DFT results

With PBEsol, we obtain for an atomically thin sheet of Bi2Sb4Te9 an electron affinity of 4.34 eV.